First-principles data

Crystal	Method	Formation energy referenced to the atom in crystalline Si [eV]	net energy change on hopping [eV]	Activation energy for migration [eV]
Si migration along the Si⁰-Si²⁺-O path at the Si(110)/SiO2 interface (model D, entry 25, Si-Si bond length 2.35 Å, Si-O-Si bond angle 134°)	DFT-HSE06	2.59	0.950	1.23